Relaxed structures from a DFT study of these cases:
- an N vacancy with added 2 H near the interface of Si3N4 on the polar faces of GaN
- an N vacancy near the interface of Si3N4 on the polar faces of GaN

They can include metastable forms and reference structures, such as a clean host or a free molecule. Learned potentials proposed many of the starting structures, and made any amorphous part.

A periodic cell (Ga75H23N145Si50, charge -1), relaxed in r2SCAN:
293
Lattice="11.4786 0 0 -0.4415 11.4701 0 -0.2932 -0.2245 23.9293" pbc="T T T"
H 7.171 10.331 0.028
N 10.152 1.207 0.446
N 0.027 6.601 0.55
N 9.176 4.376 0.689
N 1.673 0.42 0.841
N 6.978 1.955 0.792
N 3.827 2.699 0.836
N 0.753 3.54 0.836
N 6.12 4.965 0.751
N 2.153 8.847 0.826
N 10.525 9.619 0.776
N 4.298 11.081 0.799
N 3.046 5.769 0.852
N 8.289 7.341 0.919
N 5.248 8.068 0.882
N 7.397 10.398 1.01
Ga 8.724 2.483 1.249
Ga 10.12 7.823 1.339
Ga 9.214 10.958 1.308
Ga 0.386 1.662 1.365
Ga 5.679 3.164 1.406
Ga 10.942 4.854 1.416
Ga 7.833 5.546 1.448
Ga 4.742 6.251 1.401
Ga 1.774 7.02 1.363
Ga 0.825 10.171 1.381
Ga 6.515 0.273 1.464
Ga 3.358 0.891 1.456
Ga 2.572 4.078 1.453
Ga 6.982 8.607 1.547
Ga 3.902 9.327 1.492
N 0.33 1.753 3.333
N 8.768 2.518 3.261
N 10.944 4.842 3.332
N 1.671 7.1 3.342
N 10.082 7.853 3.299
N 9.193 10.946 3.285
N 6.509 0.214 3.405
N 3.45 0.963 3.401
N 5.631 3.276 3.362
N 2.548 4.018 3.395
N 7.85 5.559 3.369
N 4.791 6.33 3.373
N 6.975 8.624 3.449
N 3.885 9.375 3.405
N 0.79 10.131 3.353
Ga 1.656 0.463 3.979
Ga 10.059 1.251 3.977
Ga 6.986 2.016 3.964
Ga 3.878 2.754 4.022
Ga 0.781 3.527 3.99
Ga 9.186 4.281 3.978
Ga 6.077 5.047 4.02
Ga 3.002 5.822 3.981
Ga -0.075 6.614 4.009
Ga 8.323 7.347 4.005
Ga 2.099 8.873 4.015
Ga 10.502 9.656 3.962
Ga 7.427 10.438 4
Ga 5.205 8.098 4.054
Ga 4.319 11.17 4.051
N 1.652 0.494 5.942
N 10.046 1.263 5.929
N 6.968 2.028 5.927
N 0.777 3.558 5.937
N 9.181 4.31 5.925
N 2.987 5.846 5.943
N 8.303 7.378 5.941
N 10.486 9.676 5.915
N 7.41 10.446 5.945
N 3.87 2.788 5.966
N 6.077 5.075 5.961
N -0.097 6.617 5.952
N 5.191 8.136 5.983
N 2.101 8.907 5.957
N 4.31 11.194 5.984
Ga 6.522 0.25 6.599
Ga 3.419 1.008 6.598
Ga 0.332 1.779 6.584
Ga 8.721 2.533 6.589
Ga 5.638 3.286 6.603
Ga 2.544 4.066 6.6
Ga 10.942 4.829 6.592
Ga 7.852 5.591 6.563
Ga 4.745 6.349 6.604
Ga 1.676 7.125 6.599
Ga 10.061 7.904 6.588
Ga 6.967 8.659 6.58
Ga 3.86 9.414 6.614
Ga 0.77 10.181 6.591
Ga 9.172 10.951 6.582
N 6.502 0.259 8.549
N 3.416 1.033 8.535
N 0.322 1.81 8.532
N 8.705 2.556 8.535
N 5.626 3.307 8.55
N 10.945 4.855 8.542
N 7.845 5.622 8.49
N 4.732 6.376 8.545
N 1.672 7.156 8.543
N 10.055 7.935 8.528
N 6.95 8.678 8.52
N 0.761 10.195 8.543
N 9.157 10.971 8.523
N 2.537 4.087 8.556
N 3.848 9.433 8.55
Ga 9.157 4.354 9.144
Ga 6.083 5.108 9.145
Ga 8.284 7.405 9.142
Ga 1.648 0.523 9.166
Ga 10.037 1.282 9.172
Ga 6.942 2.036 9.22
Ga 3.856 2.807 9.218
Ga 0.785 3.576 9.223
Ga 2.967 5.871 9.213
Ga -0.098 6.661 9.155
Ga 5.184 8.169 9.171
Ga 2.092 8.939 9.222
Ga 10.471 9.722 9.212
Ga 7.394 10.459 9.181
Ga 4.279 11.218 9.193
N 1.629 0.547 11.069
N 10.015 1.297 11.101
N 9.155 4.397 11.069
N 6.089 5.149 11.056
N -0.091 6.706 11.083
N 8.292 7.434 11.06
N 5.18 8.188 11.114
N 7.379 10.464 11.121
N 4.236 11.207 11.123
N 6.932 2.035 11.185
N 3.854 2.823 11.167
N 0.786 3.606 11.217
N 2.948 5.899 11.172
N 2.085 8.968 11.192
N 10.439 9.771 11.182
Ga 8.723 2.606 11.713
Ga 10.921 4.931 11.675
Ga 7.817 5.673 11.748
Ga 4.755 6.389 11.715
Ga 10.041 7.958 11.739
Ga 6.962 8.678 11.735
Ga 6.435 0.217 11.791
Ga 3.377 1.027 11.838
Ga 0.306 1.775 11.793
Ga 5.643 3.384 11.793
Ga 1.634 7.199 11.837
Ga 3.873 9.429 11.819
Ga 0.746 10.282 11.796
Ga 9.08 11.041 11.827
Ga 2.582 4.104 11.853
H 0.284 1.542 13.328
H 3.237 0.912 13.377
H 0.732 10.37 13.395
N 9.035 2.889 13.556
N 5.659 3.808 13.601
N 10.814 5.213 13.624
N 4.782 6.428 13.62
N 9.987 7.843 13.648
N 6.997 8.328 13.634
N 5.772 11.094 13.569
N 8.106 5.773 13.657
N 1.392 7.291 13.802
N 2.847 4.54 13.864
H 2.421 5.482 13.855
N 3.951 8.916 13.886
N 8.706 11.332 13.86
H 5.528 2.863 14.043
H 0 4.535 14.024
Si 9.129 4.515 14.108
Si 8.395 7.405 14.176
H 4.16 9.863 14.234
Si 4.659 4.906 14.333
Si -0.237 6.865 14.301
Si 5.441 7.828 14.25
H 9.479 10.838 14.345
H 0.51 2.596 14.424
Si 5.625 1.016 14.584
Si 7.088 10.968 14.627
Si 8.899 1.585 14.666
Si 2.387 8.38 14.756
N 0.606 3.307 15.158
N 7.383 1.14 15.253
Si 1.095 10.293 15.323
Si 2.206 3.822 15.354
N 1.656 0.558 15.458
N 10.831 10.403 15.702
N 10.208 1.683 15.842
N 3.399 2.637 15.761
N 9.248 4.217 15.764
N 5.712 7.603 15.945
N 8.496 7.775 15.899
N 4.665 0.179 15.997
N 6.667 10.062 16.015
N 4.697 4.819 16.074
N -0.359 6.747 16.053
Si 0.004 0.615 16.189
Si 10.658 3.322 16.164
Si 3.107 1.044 16.254
H 9.108 4.988 16.404
N 2.861 7.887 16.358
N 1.97 5.171 16.462
Si 7.081 8.489 16.515
Si 4.592 3.262 16.88
Si 9.832 7.526 16.941
H 6.434 1.907 17
Si 4.45 7.808 17.025
Si 5.314 10.711 16.993
N 1.4 9.971 17.124
Si 0.506 5.672 17.186
Si 3.487 5.316 17.25
Si -0.267 10.091 17.37
N 11.089 4.115 17.61
N 5.724 2.253 17.654
N 4.344 9.417 17.7
Si 2.601 9.058 17.769
N 2.604 1.293 17.884
H 6.84 5.973 17.866
N -0.131 0.226 17.971
N 10.346 8.831 17.999
N 9.428 6.358 18.121
N 6.891 0.026 18.218
N 3.567 3.88 18.156
N 4.154 6.566 18.194
N 7.14 8.655 18.226
H 2.098 0.521 18.291
H 8.773 2.048 18.595
N 0.636 6.656 18.637
Si 7.955 5.916 18.822
Si 2.71 2.644 18.906
Si 7.409 10.271 18.923
Si 10.077 3.8 19.044
Si 5.932 1.196 19.134
N 9.653 2.12 19.1
N 8.374 4.344 19.347
Si 10.39 0.606 19.384
Si 10.591 6.429 19.407
N 2.17 8.725 19.469
N 9.013 10.591 19.538
Si 10.141 9.216 19.689
Si 6.528 8.037 19.784
Si 4.317 6.185 19.899
N 4.996 -0.148 19.976
N 1.337 2.946 19.953
Si 1.633 7.159 20.008
N 3.837 2.214 20.108
N 10.944 4.878 20.086
N 5.461 4.815 20.201
N 2.594 5.748 20.313
N 7.525 6.766 20.291
N 6.417 2.393 20.356
Si 7.134 3.955 20.442
N 9.928 7.688 20.36
N 4.93 7.832 20.364
N 6.662 9.674 20.36
N 2.163 0.236 20.522
Si 1.145 4.558 20.62
N -0.005 9.811 20.659
Si 1.742 9.98 20.652
Si 3.794 0.668 20.803
Si 4.916 3.278 20.756
Si 4.805 9.667 20.844
Si 1.149 1.527 21.045
N 11.005 0.881 21.124
H -0.363 10.652 21.131
Si 8.717 7.294 21.5
N 0.729 7.286 21.606
H 0.203 8.16 21.558
N 3.163 9.818 21.742
Si 7.286 10.025 21.949
N 8.385 0.218 22.158
N 7.371 4.224 22.182
N 0.782 4.759 22.33
N 8.226 8.671 22.349
N 4.521 3.577 22.408
N 9.561 5.95 22.38
N 5.555 10.102 22.444
H 7.583 0.757 22.507
N 4.09 0.895 22.48
Si 9.817 1.204 22.49
N 1.677 2.24 22.536
N 10.121 2.975 22.523
H 5.508 6.072 22.544
Si -0.152 6.167 22.668
Si 8.972 4.333 22.843
Si 5.789 4.674 22.926
Si 3.427 2.359 23.045
Si 0.379 3.288 23.044
Si 4.071 10.793 22.983
H 1.925 8.622 23.734
H 10.159 9.376 23.684
H 7.942 7.292 23.839
H 4.99 7.906 23.791

A periodic cell (Ga75H23N145Si50, charge +1), relaxed in r2SCAN:
293
Lattice="11.4786 0 0 -0.4415 11.4701 0 -0.2932 -0.2245 23.9293" pbc="T T T"
H 7.183 10.333 0.027
N 10.159 1.229 0.437
N 0.032 6.625 0.552
N 9.187 4.405 0.68
N 6.986 1.973 0.801
N 3.837 2.717 0.843
N 0.759 3.561 0.842
N 6.126 4.984 0.754
N 2.16 8.863 0.835
N 10.532 9.637 0.782
N 4.308 11.096 0.797
N 1.681 0.436 0.85
N 3.05 5.782 0.866
N 8.296 7.36 0.918
N 5.255 8.083 0.892
N 7.405 10.412 1.01
Ga 8.734 2.503 1.238
Ga 10.125 7.842 1.341
Ga 9.221 10.976 1.303
Ga 0.392 1.679 1.361
Ga 5.687 3.181 1.409
Ga 10.949 4.876 1.418
Ga 7.841 5.565 1.447
Ga 4.746 6.267 1.408
Ga 1.779 7.036 1.369
Ga 0.831 10.186 1.383
Ga 6.525 0.286 1.463
Ga 3.368 0.906 1.458
Ga 2.577 4.091 1.462
Ga 3.909 9.343 1.496
Ga 6.989 8.621 1.552
N 0.334 1.76 3.338
N 8.775 2.527 3.264
N 10.949 4.852 3.34
N 10.085 7.861 3.308
N 9.197 10.954 3.289
N 6.513 0.218 3.412
N 3.455 0.968 3.41
N 5.635 3.283 3.371
N 2.552 4.024 3.409
N 7.854 5.567 3.373
N 4.795 6.336 3.386
N 1.675 7.107 3.355
N 3.889 9.381 3.416
N 0.793 10.138 3.361
N 6.979 8.628 3.459
Ga 1.659 0.469 3.974
Ga 10.064 1.256 3.974
Ga 6.992 2.02 3.954
Ga 3.881 2.757 4.022
Ga 0.783 3.532 3.989
Ga 9.189 4.289 3.973
Ga 6.081 5.053 4.018
Ga 3.005 5.828 3.983
Ga -0.071 6.623 4.011
Ga 8.328 7.352 4.008
Ga 2.101 8.88 4.018
Ga 10.505 9.664 3.962
Ga 7.433 10.443 3.997
Ga 5.207 8.101 4.058
Ga 4.322 11.174 4.052
N 10.05 1.257 5.939
N 6.971 2.021 5.931
N 0.777 3.552 5.949
N 9.181 4.311 5.931
N 10.488 9.676 5.927
N 1.651 0.49 5.951
N 3.869 2.781 5.979
N 6.079 5.068 5.968
N 2.989 5.843 5.96
N -0.094 6.619 5.965
N 8.304 7.373 5.956
N 5.189 8.125 6
N 2.098 8.906 5.971
N 7.412 10.439 5.953
N 4.308 11.185 5.999
Ga 6.524 0.241 6.584
Ga 3.413 0.999 6.594
Ga 0.335 1.77 6.584
Ga 8.726 2.53 6.571
Ga 5.641 3.28 6.587
Ga 2.543 4.062 6.593
Ga 10.943 4.829 6.58
Ga 7.848 5.586 6.562
Ga 4.75 6.334 6.609
Ga 1.679 7.125 6.601
Ga 10.063 7.906 6.587
Ga 6.965 8.653 6.575
Ga 3.857 9.401 6.614
Ga 0.769 10.181 6.594
Ga 9.172 10.945 6.582
N 8.709 2.549 8.53
N 10.946 4.849 8.542
N 7.832 5.606 8.508
N 10.055 7.935 8.542
N 6.942 8.661 8.53
N 9.149 10.957 8.542
N 6.498 0.239 8.552
N 3.405 1.014 8.552
N 0.324 1.789 8.553
N 5.625 3.284 8.55
N 2.536 4.075 8.571
N 4.742 6.335 8.574
N 1.677 7.152 8.564
N 3.838 9.4 8.568
N 0.756 10.195 8.568
Ga 9.162 4.346 9.122
Ga -0.098 6.655 9.141
Ga 8.284 7.392 9.124
Ga 1.644 0.508 9.198
Ga 10.03 1.271 9.157
Ga 6.951 2.018 9.174
Ga 3.856 2.789 9.186
Ga 0.776 3.564 9.199
Ga 6.086 5.062 9.165
Ga 2.967 5.86 9.21
Ga 5.181 8.132 9.161
Ga 2.072 8.939 9.238
Ga 10.473 9.721 9.228
Ga 7.385 10.437 9.171
Ga 4.272 11.19 9.16
N 8.288 7.412 11.049
N 1.63 0.541 11.138
N 9.998 1.289 11.101
N 9.165 4.39 11.056
N 6.093 5.033 11.135
N -0.09 6.704 11.078
N 5.169 8.106 11.123
N 7.347 10.433 11.145
N 4.221 11.153 11.102
N 6.947 2.003 11.153
N 3.853 2.793 11.167
N 0.775 3.591 11.213
N 2.946 5.875 11.2
N 2.044 8.98 11.246
N 10.429 9.784 11.23
Ga 6.415 0.203 11.714
Ga 8.728 2.611 11.684
Ga 10.923 4.932 11.651
Ga 7.839 5.658 11.733
Ga 4.76 6.304 11.732
Ga 10.037 7.951 11.721
Ga 6.948 8.629 11.716
Ga 3.391 0.988 11.814
Ga 0.28 1.779 11.784
Ga 5.627 3.251 11.755
Ga 2.559 4.069 11.803
Ga 1.624 7.189 11.825
Ga 3.861 9.363 11.771
Ga 9.045 11.045 11.813
Ga 0.71 10.301 11.943
H 0.15 1.566 13.326
H 3.502 1.025 13.393
N 8.925 2.959 13.543
N 6.067 0.004 13.556
N 10.819 5.224 13.602
N 9.999 7.841 13.627
N 6.973 8.292 13.611
N 8.087 5.785 13.656
N 4.959 6.142 13.652
H 2.576 5.387 13.811
N 1.406 7.284 13.807
N 9.003 -0.027 13.896
N 5.546 3.132 13.868
N 2.913 4.414 13.862
N 4.014 8.729 13.86
H 6.537 3.362 14.041
H -0.003 4.545 14.018
Si 9.155 4.572 14.099
Si 8.405 7.431 14.168
H 4.251 9.66 14.242
Si -0.233 6.866 14.299
Si 5.498 7.641 14.252
H 0.474 2.634 14.438
Si 4.649 4.66 14.42
H 9.284 10.909 14.422
Si 0.634 10.767 14.458
Si 5.624 1.304 14.644
Si 6.949 11.142 14.607
Si 8.845 1.695 14.685
Si 2.491 8.225 14.753
H 1.843 9.67 14.828
N 0.566 3.367 15.147
N 1.532 0.724 15.325
N 7.274 1.352 15.281
Si 2.177 3.812 15.385
N 10.791 10.498 15.574
N 10.138 1.766 15.838
N 3.377 2.622 15.793
N 9.231 4.285 15.758
N 4.675 0.381 15.92
N 8.509 7.85 15.868
N 6.616 10.143 15.926
N -0.348 6.767 16.029
N 5.728 7.615 15.951
N 4.736 4.754 16.122
Si -0.08 0.689 16.21
Si 10.631 3.392 16.181
Si 2.981 1.009 16.256
H 9.094 5.066 16.39
N 1.996 5.211 16.421
N 2.849 7.926 16.377
Si 7.084 8.566 16.47
Si 9.861 7.593 16.914
Si 4.523 3.238 16.983
Si 4.461 7.867 17.03
Si 5.321 10.818 16.958
H 6.463 2.034 17.095
Si 0.529 5.715 17.179
Si -0.076 10.146 17.237
N 1.569 10.259 17.214
Si 3.498 5.347 17.257
N -0.373 4.166 17.607
N 4.362 9.508 17.614
N 5.701 2.295 17.725
H 6.87 6.012 17.836
Si 2.619 9.184 17.781
N -0.149 0.26 17.89
N 2.526 1.356 17.873
N 10.473 8.906 17.889
N 9.45 6.421 18.089
N 6.897 0.085 18.19
N 3.5 3.928 18.184
N 4.178 6.603 18.175
N 7.146 8.732 18.173
H 2.141 0.544 18.337
N 0.671 6.694 18.615
H 8.759 2.099 18.672
Si 7.981 5.961 18.798
Si 2.674 2.676 18.939
Si 7.425 10.327 18.9
N 9.69 2.163 19.077
Si 10.098 3.845 19.057
Si 5.934 1.224 19.172
Si 10.415 0.637 19.349
N 8.393 4.388 19.336
Si 10.619 6.48 19.384
N 2.228 8.748 19.463
N 9.042 10.626 19.469
Si 10.198 9.27 19.588
Si 6.554 8.092 19.75
Si 4.338 6.222 19.897
N 5.007 -0.121 19.97
N 1.329 2.983 19.985
Si 1.663 7.198 20.003
N 3.864 2.235 20.079
N 10.966 4.935 20.078
N 5.472 4.844 20.181
N 2.618 5.788 20.314
N 7.551 6.822 20.253
N 9.945 7.758 20.294
N 4.955 7.879 20.327
N 6.687 9.724 20.335
N 6.441 2.427 20.373
Si 7.146 4.001 20.439
N 2.181 0.278 20.52
Si 1.158 4.604 20.638
N 0.028 9.855 20.583
Si 1.767 10.016 20.624
Si 3.809 0.697 20.811
Si 4.928 3.308 20.755
Si 4.822 9.695 20.844
N 11.014 0.901 21.109
Si 1.153 1.549 21.066
H -0.349 10.666 21.09
Si 8.749 7.356 21.465
H 0.2 8.192 21.522
N 0.733 7.323 21.585
N 3.182 9.855 21.728
Si 7.307 10.067 21.934
N 8.393 0.261 22.13
N 7.38 4.277 22.175
N 0.793 4.797 22.339
N 8.252 8.718 22.328
N 4.525 3.608 22.402
N 9.577 6.002 22.354
N 5.575 10.132 22.431
H 7.586 0.805 22.457
N 4.111 0.927 22.482
Si 9.826 1.236 22.477
N 1.687 2.266 22.549
N 10.134 3.01 22.511
H 5.499 6.099 22.545
Si -0.142 6.207 22.666
Si 8.985 4.378 22.833
Si 5.794 4.704 22.931
Si 0.389 3.321 23.05
Si 4.088 10.819 22.982
Si 3.438 2.386 23.053
H 1.93 8.637 23.743
H 10.165 9.393 23.689
H 7.951 7.302 23.837
H 4.996 7.917 23.802

A periodic cell (Ga75H23N145Si50, charge +1), relaxed in r2SCAN:
293
Lattice="11.4786 0 0 -0.4415 11.4701 0 -0.2932 -0.2245 23.9293" pbc="T T T"
H 7.187 10.328 0.028
N 10.159 1.229 0.441
N 0.032 6.625 0.55
N 9.184 4.401 0.69
N 1.682 0.436 0.842
N 6.987 1.973 0.794
N 3.836 2.717 0.844
N 0.759 3.562 0.84
N 6.124 4.984 0.759
N 2.162 8.863 0.831
N 10.533 9.636 0.778
N 4.305 11.099 0.796
N 3.052 5.784 0.859
N 8.296 7.358 0.923
N 5.256 8.084 0.89
N 7.405 10.411 1.011
Ga 8.732 2.502 1.246
Ga 10.127 7.842 1.342
Ga 9.222 10.974 1.305
Ga 0.396 1.679 1.361
Ga 5.688 3.179 1.41
Ga 10.948 4.875 1.42
Ga 4.746 6.268 1.41
Ga 1.781 7.036 1.366
Ga 0.833 10.187 1.381
Ga 6.526 0.287 1.46
Ga 3.366 0.907 1.459
Ga 2.579 4.094 1.46
Ga 7.84 5.564 1.453
Ga 3.91 9.343 1.493
Ga 6.99 8.62 1.553
N 0.341 1.76 3.334
N 8.779 2.525 3.264
N 10.954 4.85 3.338
N 10.09 7.861 3.306
N 9.202 10.953 3.287
N 6.519 0.219 3.407
N 3.46 0.968 3.406
N 5.641 3.281 3.368
N 2.558 4.024 3.404
N 7.859 5.566 3.375
N 4.801 6.335 3.383
N 1.681 7.106 3.35
N 3.896 9.381 3.412
N 0.799 10.139 3.357
N 6.985 8.628 3.458
Ga 1.665 0.469 3.974
Ga 10.071 1.256 3.973
Ga 6.998 2.019 3.958
Ga 3.888 2.758 4.02
Ga 0.79 3.532 3.986
Ga 9.195 4.288 3.976
Ga 6.087 5.051 4.018
Ga 3.012 5.827 3.982
Ga -0.065 6.621 4.008
Ga 8.333 7.351 4.007
Ga 2.107 8.879 4.013
Ga 10.511 9.664 3.959
Ga 7.438 10.443 3.995
Ga 4.329 11.175 4.048
Ga 5.214 8.101 4.055
N 1.663 0.492 5.947
N 10.061 1.258 5.934
N 6.982 2.022 5.93
N 0.789 3.552 5.942
N 9.193 4.309 5.931
N 10.497 9.675 5.922
N 7.422 10.439 5.948
N 3.882 2.782 5.971
N 6.091 5.066 5.965
N 3.002 5.84 5.954
N -0.085 6.614 5.959
N 8.314 7.371 5.952
N 5.202 8.124 5.994
N 2.109 8.904 5.965
N 4.321 11.187 5.992
Ga 6.535 0.242 6.584
Ga 3.428 1.002 6.591
Ga 0.347 1.773 6.582
Ga 8.738 2.528 6.574
Ga 5.65 3.279 6.59
Ga 2.555 4.058 6.59
Ga 10.956 4.824 6.581
Ga 7.859 5.583 6.562
Ga 4.763 6.333 6.604
Ga 1.69 7.12 6.59
Ga 10.073 7.901 6.578
Ga 6.978 8.653 6.572
Ga 3.872 9.403 6.603
Ga 0.78 10.182 6.584
Ga 9.182 10.948 6.575
N 3.428 1.019 8.543
N 0.342 1.795 8.546
N 8.727 2.546 8.532
N 5.639 3.284 8.549
N 10.964 4.841 8.542
N 7.848 5.602 8.507
N 1.69 7.14 8.549
N 10.067 7.926 8.53
N 6.961 8.662 8.526
N 9.162 10.961 8.531
N 6.515 0.24 8.55
N 2.553 4.068 8.558
N 4.762 6.335 8.564
N 3.862 9.403 8.552
N 0.772 10.194 8.557
Ga 9.179 4.344 9.124
Ga -0.086 6.647 9.127
Ga 8.296 7.388 9.121
Ga 1.667 0.517 9.177
Ga 10.055 1.271 9.158
Ga 6.965 2.021 9.177
Ga 3.87 2.795 9.206
Ga 0.805 3.563 9.218
Ga 6.101 5.059 9.167
Ga 2.989 5.846 9.196
Ga 5.199 8.132 9.153
Ga 2.098 8.928 9.193
Ga 10.479 9.714 9.197
Ga 7.402 10.44 9.168
Ga 4.288 11.194 9.159
N 8.303 7.407 11.049
N 1.662 0.542 11.111
N 10.035 1.286 11.102
N 9.185 4.389 11.058
N 6.111 5.034 11.134
N -0.08 6.695 11.072
N 5.192 8.114 11.111
N 7.372 10.436 11.142
N 4.242 11.158 11.1
N 6.969 2.008 11.154
N 3.866 2.809 11.173
N 0.808 3.592 11.224
N 2.973 5.872 11.167
N 2.079 8.954 11.195
N 10.436 9.769 11.189
Ga 10.948 4.915 11.649
Ga 6.438 0.208 11.712
Ga 8.755 2.603 11.678
Ga 7.853 5.651 11.736
Ga 4.775 6.311 11.723
Ga 1.658 7.167 11.731
Ga 10.05 7.947 11.707
Ga 6.966 8.633 11.71
Ga 3.412 1.005 11.823
Ga 0.322 1.774 11.803
Ga 5.64 3.252 11.771
Ga 3.882 9.37 11.757
Ga 0.743 10.273 11.786
Ga 9.074 11.044 11.806
Ga 2.583 4.097 11.916
H 0.25 1.543 13.339
H 3.529 1.028 13.394
H 0.723 10.358 13.399
N 8.993 2.944 13.533
N 6.112 0.032 13.56
N 10.85 5.217 13.615
N 4.978 6.171 13.629
N 10.016 7.844 13.625
N 6.987 8.301 13.609
N 8.121 5.778 13.662
N 2.924 4.386 13.822
N 1.473 7.199 13.829
N 4.023 8.801 13.844
N 9.052 -0.04 13.896
N 5.579 3.156 13.88
H 0.029 4.533 14.026
H 1.976 6.3 14.007
H 6.554 3.427 14.069
Si 9.181 4.553 14.102
Si 8.408 7.431 14.167
Si 5.494 7.662 14.239
H 4.315 9.739 14.173
Si -0.275 6.844 14.32
H 0.512 2.611 14.427
Si 4.564 4.692 14.373
H 9.353 10.902 14.399
Si 5.693 1.355 14.633
Si 6.99 11.157 14.61
Si 8.913 1.681 14.678
Si 2.46 8.449 14.774
N 0.611 3.329 15.153
N 7.339 1.367 15.28
Si 2.213 3.868 15.293
Si 1.075 10.33 15.279
N 1.67 0.592 15.419
N 10.819 10.45 15.662
N 10.21 1.725 15.833
N 3.408 2.694 15.814
N 9.267 4.242 15.756
N 4.729 0.437 15.919
N 5.735 7.643 15.939
N 8.505 7.855 15.87
N 6.632 10.166 15.933
N -0.37 6.775 16.045
N 4.713 4.825 16.098
Si 0.009 0.653 16.173
Si 10.68 3.358 16.181
Si 3.081 1.116 16.254
N 2.881 7.917 16.347
H 9.102 5.002 16.405
N 1.97 5.232 16.404
Si 7.083 8.586 16.466
Si 9.82 7.568 16.939
Si 4.555 3.319 16.98
Si 4.474 7.882 17.016
Si 5.329 10.847 16.953
H 6.479 2.079 17.108
N 1.383 9.984 17.057
Si 3.469 5.385 17.233
Si 0.518 5.707 17.186
Si -0.281 10.127 17.339
N -0.368 4.157 17.612
N 4.316 9.548 17.581
N 5.717 2.352 17.731
H 6.849 6.006 17.844
Si 2.593 9.117 17.75
N -0.123 0.264 17.94
N 2.586 1.334 17.882
N 10.337 8.874 17.977
N 9.428 6.391 18.104
N 6.884 0.109 18.199
N 3.5 3.965 18.185
N 4.159 6.631 18.174
N 7.118 8.749 18.174
H 2.087 0.565 18.306
N 0.644 6.709 18.615
H 8.74 2.103 18.695
Si 7.954 5.949 18.813
Si 2.695 2.687 18.926
Si 7.403 10.345 18.91
N 9.678 2.167 19.079
Si 10.087 3.846 19.053
Si 5.911 1.252 19.177
Si 10.404 0.65 19.377
N 8.382 4.383 19.353
Si 10.597 6.475 19.397
N 2.177 8.782 19.439
N 9.017 10.646 19.506
Si 10.137 9.263 19.676
Si 6.537 8.1 19.751
Si 4.325 6.23 19.889
N 4.997 -0.119 19.97
N 1.345 2.986 19.976
Si 1.638 7.211 19.999
N 3.881 2.237 20.067
N 10.961 4.93 20.078
N 5.463 4.853 20.188
N 2.602 5.807 20.306
N 7.527 6.826 20.258
N 9.927 7.734 20.339
N 4.935 7.892 20.323
N 6.673 9.729 20.341
N 6.435 2.431 20.392
N 2.167 0.283 20.513
Si 7.141 3.998 20.457
Si 1.156 4.607 20.632
N -0.002 9.857 20.627
Si 1.746 10.026 20.643
Si 3.799 0.7 20.805
Si 4.923 3.318 20.765
Si 4.808 9.703 20.844
N 11.009 0.912 21.118
Si 1.15 1.561 21.062
H -0.362 10.691 21.114
Si 8.719 7.337 21.489
H 0.193 8.198 21.543
N 0.727 7.329 21.589
N 3.163 9.856 21.729
Si 7.289 10.07 21.941
N 8.385 0.26 22.145
N 7.371 4.28 22.188
N 0.788 4.798 22.333
N 8.23 8.715 22.332
N 4.513 3.615 22.408
N 9.564 5.992 22.368
N 5.557 10.135 22.432
H 7.582 0.802 22.49
N 4.095 0.93 22.477
Si 9.818 1.239 22.493
N 1.682 2.272 22.545
N 10.127 3.011 22.517
H 5.493 6.104 22.552
Si -0.149 6.206 22.668
Si 8.976 4.372 22.847
Si 5.785 4.709 22.94
Si 0.384 3.325 23.05
Si 4.074 10.823 22.983
Si 3.431 2.389 23.056
H 1.932 8.637 23.739
H 10.168 9.393 23.686
H 7.947 7.298 23.842
H 4.998 7.915 23.8
